compound, symmetry, case, theory, remark, "off-stoichiometry residual resistivity coefficient per at.% Ni excess, for Ni atoms occupying 2b Al sites at low defect concentration [μΩ·cm]", "ρ0 per at.% excess Al (dilute limit, Al_Ni antisite, Wyckoff position 2a) [μΩ·cm]"
Ni5Al3, Cmmm, with the a axis shorter than b, r2SCAN + defect scattering theory, not checked against measurements, 11.4, 22.3